Calculated properties

When N on Si's site near the interface of pseudomorphic Si0.75Ge0.25 on Si(001) (3.1 Å into the Si0.75Ge0.25 from interface 1, at a site bonded to 4 Si) is calculated with TASK (remark: one site in one model; one charge is only metastable; the same calculation in HSE06 missed its lab check), the transition level above valence band of Si0.75Ge0.25 (+1/0) is -0.17 eV.
When a near-interface Ge vacancy in SiO₂/Si₀.₇₅Ge₀.₂₅(110) (Si₀.₇₅Ge₀.₂₅ pseudomorphic to Si) (interface 1, 2.8 Å into Si₀.₇₅Ge₀.₂₅, 4×Si coordination) is calculated with r²SCAN (remark: one site in one model; one charge is only metastable; a nearby site is lower; a lower state of another sort isn't counted; the same calculation in HSE06 missed its lab check), the transition level above valence band of Si0.75Ge0.25 (-1/-2) is 0.65 eV.